r2SCAN run on strontium hafnium iridium oxide Sr2HfIrO6 (Fm-3m, cubic) finished: interband ε2 (3 eV) = 0.70, interband ε2 (5 eV) = 2.5
r²SCAN+rVV10 run on Ba2CePaP4 (P2/m) finished: mean Bader charge (Ba) = 1.31 e, mean Bader charge (Ce) = 1.70 e, mean Bader charge (Pa) = 2.01 e, mean Bader charge (P) = -1.58 e
r²SCAN+rVV10 run on YBr2F (Immm) finished: hole density of states mass = 4.1 m_e, effective density of valence states at 300 K = 2.1e+20 per cm³, distance to the next valence band = 0.01 eV
r2SCAN run on BiFeIO6 (P-31c) finished: formation energy = -0.90 eV/atom
r2SCAN run on barium gadolinium protactinium oxide Ba2GdPaO6 (C2/m, monoclinic) finished: electron density of states mass = 31 m_e, effective density of conduction states at 300 K = 4.3e+21 per cm³, distance to the next conduction band of its spin = 0.40 eV, distance to the conduction bottom of the other spin = 0.01 eV, hole mass = 1.3 m_e, hole density of states mass = 2.2 m_e
r²SCAN+U run on PbCuNiF6 (C2/c) finished: net magnetic moment = 0.00 μB/atom
r2SCAN run on scandium rhodium germanide Sc3Rh4Ge (P4/mmm, tetragonal) finished: plasma frequency = 3.57 eV, rms Fermi velocity = 4.37 ×10⁵ m/s, resistivity times mean free path = 18.1 ×10⁻¹⁶ Ω m², lowest plasma frequency = 3.43 eV, highest plasma frequency = 3.64 eV, resistivity times mean free path along best axis = 17.2 ×10⁻¹⁶ Ω m²
r2SCAN run on ZrTiRu intermetallic (P4/nmm, tetragonal) finished: mean Bader basin volume (Zr) = 16.6 Å³, mean Bader basin volume (Ti) = 12.0 Å³, mean Bader basin volume (Ru) = 22.4 Å³
r2SCAN run on calcium nickel silver germanide CaNiAgGe2 (I-4m2, tetragonal) finished: states at the Fermi level = 0.53 per eV per atom
r2SCAN run on CaLa2Pt4Ga3 intermetallic (P-4m2, tetragonal) finished: width of hyperbolic range = 0.00 eV, mean interband ε2 from 800 to 2500 nm = 35
r2SCAN run on La2AgAl intermetallic (P4/mmm, tetragonal) finished: states at the Fermi level = 0.81 per eV per atom
r²SCAN+U run on V3O5F (P-1, triclinic) finished: mean Bader basin volume (V) = 7.3 Å³, mean Bader basin volume (O) = 11.8 Å³, mean Bader basin volume (F) = 11.2 Å³
r²SCAN+rVV10 run on cesium magnesium bromide Cs2MgBr4 (I4/mmm, tetragonal) finished: volume = 35.9 Å³/atom
r2SCAN run on potassium lanthanum indium oxide K4La3InO8 (R-3m, rhombohedral) finished: distance to the next valence band = 0.00 eV
r2SCAN run on InGa2Sn2 intermetallic (P4/mbm, tetragonal) finished: states at the Fermi level = 0.48 per eV per atom
r2SCAN run on LaRhGa (Pnma) finished: colour CIELAB (L*) = 78, colour CIELAB (a*) = -2, colour CIELAB (b*) = 2, colour CIELAB (C*) = 3
r²SCAN+rVV10 run on C6H14Cl2N2O2Pt (Pc, monoclinic) finished: formation energy = -0.25 eV/atom
r2SCAN run on RhPd2Ga3 intermetallic (P4/mmm, tetragonal) finished: width of hyperbolic range = 0.00 eV, mean interband ε2 from 800 to 2500 nm = 32
r²SCAN+rVV10 run on Sr6AsP2I3 (C2/m, monoclinic) finished: calculated band gap = 1.79 eV
r²SCAN+rVV10 run on cesium rubidium uranium selenide Cs2RbUSe4 (P2/m, monoclinic) finished: nearest neighbours (U–Se) = 2.66 Å, nearest neighbours (Rb–Se) = 3.32 Å, nearest neighbours (Cs–Se) = 3.46 Å
r2SCAN run on strontium magnesium fluoride SrMgF4 (Cmc21, orthorhombic) finished: bulk over shear modulus = 2.08, longitudinal sound speed = 5.56 km/s, transverse sound speed = 3.01 km/s, mean sound speed = 3.36 km/s, Debye temperature = 423 K, minimum lattice thermal conductivity = 1.1 W/(m K)
r2SCAN run on Sc2FeZn3 (R-3m) finished: mean Bader charge (Sc) = 1.45 e, mean Bader charge (Fe) = -0.67 e, mean Bader charge (Zn) = -0.74 e
r2SCAN run on lanthanum tantalum silicide LaTaSi (P4/nmm, tetragonal) (remark: metallic, and in good metals electrons carry most of the heat) finished: electronic thermal conductivity by Wiedemann Franz at 300 K = 17 W/(m K), bulk over shear modulus = 1.81, longitudinal sound speed = 3.94 km/s, transverse sound speed = 2.23 km/s, mean sound speed = 2.48 km/s, Debye temperature = 258 K, minimum lattice thermal conductivity = 0.57 W/(m K)
r2SCAN run on titanium tantalum nitride Ti3TaN (C2/m, monoclinic) finished: mean Bader basin volume (Ti) = 12.0 Å³, mean Bader basin volume (Ta) = 25.7 Å³, mean Bader basin volume (N) = 11.8 Å³